Q: What does hybrid DFT (HSE06) give for TaCl5 (space group C2/m)?
A: The a-axis lattice constant is 20.394 angstrom, the cell parameter along the b axis is 18.957 angstrom, the c lattice constant is 6.588 angstrom and the β angle is 91.14 degrees.